{"formula": "otherwise H-covered 3C-SiC(001)-2×1", "case": "band of the C-H stretch of CH bonded to C and Si (2 modes per cell) at the reacting site after the step C2H2(g) → C2H2* (at the two atoms of one dimer (bare Si and bare Si)), 1.5 nm² surface cell", "xc": "rev-vdW-DF2", "remark": "the product may have lower forms", "intensity-weighted mean harmonic frequency [cm-1]": 3007}
{"formula": "bixbyite In2O3", "sg": "Ia-3", "case": "Ga on In's site next to interstitial H, charge +1, C1 symmetry, local vibrational mode: the highest of 4, mainly a stretch of O-H", "xc": "RPBE at r2SCAN's lattice", "remark": "rough, as the stretch pulls hard on its neighbours", "harmonic vibrational frequency [cm-1]": 3267}
{"formula": "gaseous Ag(OH)", "case": "name: hydroxosilver", "xc": "ωB97X-D3(BJ)", "vibrational wavenumber in the harmonic approximation (mode 1 out of 3, lowest first) [cm-1]": 517, "vibrational wavenumber in the harmonic approximation (mode 2 out of 3, lowest first) [cm-1]": 754, "vibrational wavenumber in the harmonic approximation (mode 3 out of 3, lowest first) [cm-1]": 3877}
{"formula": "hydroxylated m-HfO₂(-111) surface (OH coverage: 2.3 nm⁻² terminal, 2.3 nm⁻² bridging)", "case": "band of the rock of CH3 bonded to Si (the highest in wavenumber of 3 such; 3 modes per cell) at the reacting site after the step O-H* + SiMe3Cl → O-SiMe3* + HCl, 1.3 nm² surface cell", "xc": "DFT-PBEsol", "remark": "such values missed their lab check in r2SCAN+rVV10; the product may have lower forms", "intensity-weighted mean harmonic frequency [cm-1]": 826}
{"formula": "bare β-Si3N4(0001)", "case": "band of the C-C stretch of CH3 bonded to C (mixed with the rock of CH3 bonded to C; N-C stretch of CH3 bonded to N; the higher in wavenumber of 2 such; one mode per cell) at the reacting site after the step Hf(NEtMe)4 → Hf(NEtMe)3* + NEtMe*, 1.5 nm² cell", "xc": "rev-vdW-DF2", "remark": "such values missed their lab check in r2SCAN+rVV10; the product may have lower forms", "harmonic frequency [cm-1]": 972}
{"formula": "Ge(100)-(2×1), with one H on each dimer atom", "case": "band of the rock of CH3 bonded to N (mixed with the rock of CH3 bonded to C; the lower in wavenumber of 2 such; 4 modes per cell) at the reacting site after the step Ge-H* + Hf(NEtMe)4 → Ge-Hf(NEtMe)3* + HNEtMe, 1.3 nm² cell", "xc": "DFT-PBEsol", "remark": "the product may have lower forms", "intensity-weighted mean harmonic frequency [cm-1]": 1062}
{"formula": "H-covered Si(001)-2×1", "case": "band of the bend of SiH bonded to three Si (4 modes per cell) at the reacting site before the step BH3(g) + H* → BH2* + H2(g) (at a surface Si atom), 2.4 nm² cell", "xc": "r2SCAN+rVV10", "intensity-weighted mean harmonic frequency [cm-1]": 628, "harmonic frequency with H replaced by D [cm-1]": 463}
{"formula": "α-cristobalite SiO2(101) with 4.9 single silanols per nm²", "case": "band of the O-H stretch of weakly hydrogen-bonded OH bonded to Si (2 modes per cell) at the reacting site before the step O-H* + SiMe2(NMe2)2 → O-SiMe2(NMe2)* + HNMe2, 1.6 nm² cell", "xc": "DFT-PBEsol", "remark": "such values missed their lab check in r2SCAN+rVV10", "intensity-weighted mean harmonic frequency [cm-1]": 3492}
{"formula": "zinc-blende SiGe", "sg": "F-43m", "case": "interstitial Si, an ordered alloy, charge +2, Td symmetry, local vibrational mode: the highest of 2 found about its light atoms, mostly of atoms other than the defect's Si, 3-fold degenerate", "xc": "HSE06 at r2SCAN's lattice", "remark": "further local modes may be missing", "harmonic vibrational frequency (64-site supercell, single k-point) [cm-1]": 431}
{"formula": "alpha-Al₂O₃", "case": "Ge_Al-Hᵢ, charge -2, C3 symmetry, local vibrational mode: the highest of 2, mainly a stretch of Ge-H", "xc": "DFT (r2SCAN)", "remark": "rough, as the stretch pulls hard on its neighbours", "harmonic vibrational frequency [cm-1]": 2446, "harmonic LVM frequency ω after D-for-H substitution at the defect [cm-1]": 1742}
{"formula": "GaN", "case": "Hᵢ-Nᵢ, charge +1, C1 symmetry, local vibrational mode: the 4th highest of 7, a bend or wag of H across its bond to N", "xc": "DFT (r2SCAN)", "harmonic vibrational frequency [cm-1]": 1119, "harmonic LVM frequency ω after D-for-H substitution at the defect [cm-1]": 818, "harmonic wavenumber after ¹⁴N → ¹⁵N isotopic substitution at the defect N atom [cm-1]": 1118}
{"formula": "gaseous In(NCO)", "case": "name: (isocyanato)indium", "xc": "ωB97X-D3(BJ)", "vibrational wavenumber in the harmonic approximation (mode 1 out of 6, lowest first) [cm-1]": 50, "vibrational wavenumber in the harmonic approximation (mode 2 out of 6, lowest first) [cm-1]": 360, "vibrational wavenumber in the harmonic approximation (mode 3 out of 6, lowest first) [cm-1]": 664, "vibrational wavenumber in the harmonic approximation (mode 4 out of 6, lowest first) [cm-1]": 674, "vibrational wavenumber in the harmonic approximation (mode 5 out of 6, lowest first) [cm-1]": 1413, "vibrational wavenumber in the harmonic approximation (mode 6 out of 6, lowest first) [cm-1]": 2304}